ZrTi5Mn4 [P4/mmm]
functional: DFT-r2SCAN
mean imaginary part of the interband dielectric function from 800 to 2500 nm: 41

NiRuGa2 [Fm-3m, No. 225]
functional: DFT-r2SCAN
unscreened free-carrier plasma energy ħω_p: 5.12 eV
energy of the lowest plasmon mode: 19.91 eV
solar absorptance α_s (opaque): 45 %
light transmittance τ_v of a 10 nm layer: 28 %
mean imaginary part of the interband dielectric function from 800 to 2500 nm: 25

LaRhPtGa2 [P4/nmm, No. 129]
functional: DFT-r2SCAN
Drude plasma energy ħΩ_p: 3.84 eV
root-mean-square Fermi velocity: 4.99 ×10⁵ m/s
ρ_0λ product: 17.9 ×10⁻¹⁶ Ω m²
ħω_p,min: 2.75 eV
maximum plasma frequency: 4.29 eV
ρλ along the most favorable axis: 14.5 ×10⁻¹⁶ Ω m²

Zr2P3S [P4mm, No. 99]
functional: DFT-r2SCAN
average Bader volume per Zr atom: 12.4 Å3
average Bader volume per P atom: 18.8 Å3
average Bader volume per S atom: 20.7 Å3